| formula | space group | functional | result | expt. |
|---|---|---|---|---|
| Sr2TeSe2 | I4/mmm | DFT-HSE06 | volumetric mass density 4.920 g/cc; nearest-neighbor distance averaged over all atoms 2.942 angstrom; lattice parameter a 4.328 angstrom; average distance from the Sr site to its 5 nearest neighbors 3.132 angstrom | - |
| TaWS₃Se | #160 | rev-vdW-DF2 | volumetric mass density 7.809 g/cc; nearest-neighbor distance averaged over all atoms 2.467 angstrom; lattice parameter a 3.277 angstrom; lattice parameter c 37.03 angstrom; average distance from the Ta site to its 6 nearest neighbors 2.518 angstrom | - |
| PdAgSn₆ | #148 | DFT-r2SCAN | volumetric mass density 7.681 g/cc; nearest-neighbor distance averaged over all atoms 2.700 angstrom; lattice parameter a 6.630 angstrom; lattice parameter c 15.79 angstrom; average distance from the Pd site to its 6 nearest neighbors 2.679 angstrom | - |
| Sn₂PtS₆ | #164 | r2SCAN+rVV10 | volumetric mass density 5.340 g/cc; nearest-neighbor distance averaged over all atoms 2.509 angstrom; lattice parameter a 3.621 angstrom; lattice parameter c 17.12 angstrom; average distance from the Sn site to its 6 nearest neighbors 2.561 angstrom | - |
| HfSnPt₂S₈ | #12 | r2SCAN+rVV10 | volumetric mass density 6.254 g/cc; nearest-neighbor distance averaged over all atoms 2.467 angstrom; lattice parameter a 23.19 angstrom; lattice parameter b 3.587 angstrom; lattice parameter c 6.237 angstrom; interaxial angle β in the conventional cell 105.0 deg | - |
| K₂MnF₄ | #69 | DFT-PBEsol | volumetric mass density 3.038 g/cc; nearest-neighbor distance averaged over all atoms 2.225 angstrom; lattice parameter a 5.905 angstrom; lattice parameter b 5.906 angstrom; lattice parameter c 13.11 angstrom; average distance from the K site to its 9 nearest neighbors 2.854 angstrom | K2MnF4 (K2NiF4 type, I4/mmm): density 3 g/cm³ (pycnometry) |
| Hf₂Ir₂Co₂InGa | #115 | DFT-r2SCAN | volumetric mass density 13.95 g/cc; nearest-neighbor distance averaged over all atoms 2.705 angstrom; lattice parameter a 4.435 angstrom; lattice parameter c 6.316 angstrom; average distance from the Ga site to its 8 nearest neighbors 2.688 angstrom | - |
| Mg₄Sn₃GeSb₈ | #1 | DFT-r2SCAN | volumetric mass density 4.582 g/cc; nearest-neighbor distance averaged over all atoms 2.764 angstrom; lattice parameter a 7.507 angstrom; lattice parameter b 7.876 angstrom; lattice parameter c 9.193 angstrom; average distance from the Sb site to its 4 nearest neighbors 2.807 angstrom | - |
| Ag₂SnSiTe₄ | #40 | DFT-PBEsol | volumetric mass density 5.629 g/cc; nearest-neighbor distance averaged over all atoms 2.630 angstrom; lattice parameter a 8.528 angstrom; lattice parameter b 8.213 angstrom; lattice parameter c 14.71 angstrom | - |
| YPd2Zn | Pmma | DFT-r2SCAN | volumetric mass density 8.097 g/cc; nearest-neighbor distance averaged over all atoms 2.617 angstrom; lattice parameter a 5.444 angstrom; lattice parameter b 4.345 angstrom; lattice parameter c 6.366 angstrom; first-shell ⟨d⟩ at the Pd site 2.832 angstrom | - |
| Hf₄Ru₂NiGa | #166 | DFT-r2SCAN | volumetric mass density 12.79 g/cc; nearest-neighbor distance averaged over all atoms 2.742 angstrom; lattice parameter a 4.573 angstrom; average distance from the Hf site to its 14 nearest neighbors 2.990 angstrom | - |
| Co₂AlCu | #99 | DFT-PBEsol | volumetric mass density 7.618 g/cc; nearest-neighbor distance averaged over all atoms 2.426 angstrom; lattice parameter a 2.703 angstrom; lattice parameter c 6.215 angstrom; average distance from the Al site to its 12 nearest neighbors 2.564 angstrom | - |